{"compound": "CoCu4In", "space_group": "F-43m", "system": "+1.6% (001) biaxial strain", "method": "r2SCAN+rVV10", "remark": "doubtful: the cells may be in different spin or electronic states, so their differences needn't come from the stated change", "spin polarisation near the Fermi level [%]": -54.87, "largest on-site spin moment [Bohr magnetons]": 1.940}
{"compound": "Ba3Ta2CrO9", "space_group": "P-3m1", "system": "+2% uniaxial deformation along [0001]", "method": "r2SCAN meta-GGA", "remark": "doubtful", "spin polarisation near the Fermi level [%]": -57.62}
{"compound": "Eu3SnZnTe5", "space_group": "R3m", "method": "DFT (PBEsol)", "spin polarisation near the Fermi level [%]": 93.13, "largest on-site spin moment [Bohr magnetons]": 6.849}
{"compound": "NaRhF6", "space_group": "R-3", "method": "mBEEF", "spin polarisation near the Fermi level [%]": -100, "largest on-site spin moment [Bohr magnetons]": 1.205}
{"compound": "Cu6CoNi", "space_group": "P-6m2", "method": "r2SCAN meta-GGA", "remark": "doubtful", "spin polarisation near the Fermi level [%]": -26.18}
{"compound": "PbTi2ZrO6", "space_group": "Fm-3m", "system": "8 GPa", "method": "r2SCAN meta-GGA", "spin polarisation near the Fermi level [%]": 53.64}
{"compound": "CsIrF6", "space_group": "R-3m", "method": "r2SCAN meta-GGA", "spin polarisation near the Fermi level [%]": -100, "largest on-site spin moment [Bohr magnetons]": 1.295}
{"compound": "Co3RuNi4Si4", "space_group": "Cm", "method": "HSE06 hybrid DFT", "spin polarisation near the Fermi level [%]": 4.09, "largest on-site spin moment [Bohr magnetons]": 1.653}
{"compound": "WCo4Al5", "space_group": "P4/mmm", "method": "r2SCAN+rVV10", "spin polarisation near the Fermi level [%]": 30.83, "largest on-site spin moment [Bohr magnetons]": 0.620}
{"compound": "Y2Co5P2", "space_group": "P4/mmm", "method": "TM", "spin polarisation near the Fermi level [%]": -7.83, "largest on-site spin moment [Bohr magnetons]": 1.047}
{"compound": "MnFe6Ge", "space_group": "P-6m2", "system": "uniaxial strain ∥ [11-20]: +3.6%, transverse dimensions constant", "method": "HSE06 hybrid DFT", "spin polarisation near the Fermi level [%]": -31.02, "largest on-site spin moment [Bohr magnetons]": 3.957}
{"compound": "Ba2NiP2", "space_group": "I4/mmm", "system": "2 GPa", "method": "DFT (PBEsol)", "spin polarisation near the Fermi level [%]": -9.75, "largest on-site spin moment [Bohr magnetons]": 0.321}
{"compound": "UCuSb", "space_group": "P6_3/mmc", "method": "DFT-LDA", "spin polarisation near the Fermi level [%]": 23.66, "largest on-site spin moment [Bohr magnetons]": 1.705}
{"compound": "TaFePt2", "space_group": "I4/mmm", "system": "moments aligned ↑↑↓", "method": "r2SCAN meta-GGA", "spin polarisation near the Fermi level [%]": -20.14, "largest on-site spin moment [Bohr magnetons]": 2.820}
{"compound": "BaMoF6", "space_group": "R-3", "system": "+3.38% shear strain between [11-20] and [0001]", "method": "MS-B86bl", "spin polarisation near the Fermi level [%]": 100, "largest on-site spin moment [Bohr magnetons]": 1.741}
{"compound": "CmPt2", "space_group": "Fd-3m", "system": "+1% uniaxial deformation along [111]", "method": "DFT (PBEsol)", "remark": "doubtful", "spin polarisation near the Fermi level [%]": -5.18}
{"compound": "TlCoF6", "space_group": "R-3", "method": "DFT-LDA", "spin polarisation near the Fermi level [%]": -97.31, "largest on-site spin moment [Bohr magnetons]": 2.997}
{"compound": "MoS2", "space_group": "Pa-3", "system": "2 GPa", "method": "DFT-LDA", "remark": "doubtful", "spin polarisation near the Fermi level [%]": 2.82}
{"compound": "UGa", "space_group": "Cmmm", "system": "initial space group Cmcm", "method": "DFT (PBEsol)", "spin polarisation near the Fermi level [%]": 3.97, "E − E(Cmmm) [meV atom⁻¹]": 3.12}
{"compound": "Na2UBr6", "space_group": "Fm-3m", "method": "r2SCAN meta-GGA", "remark": "doubtful", "spin polarisation near the Fermi level [%]": 100}
{"compound": "V2MoO6", "space_group": "P-31m", "system": "with the lattice vectors of Ta2MoO6", "method": "DFT (PBEsol)", "spin polarisation near the Fermi level [%]": 94.61, "largest on-site spin moment [Bohr magnetons]": 1.458}
{"compound": "Eu2MgZnAl6", "space_group": "C222", "system": "+3% (100) biaxial strain", "method": "optB86b-vdW+U", "spin polarisation near the Fermi level [%]": -0.05, "largest on-site spin moment [Bohr magnetons]": 6.738}
{"compound": "VClBr3", "space_group": "Pmn21", "system": "at 1.5 GPa", "method": "r2SCAN+D3(BJ)", "spin polarisation near the Fermi level [%]": 100}
{"compound": "EuNiGa6", "space_group": "P4/mmm", "method": "optPBE-vdW", "remark": "doubtful", "spin polarisation near the Fermi level [%]": 32.36}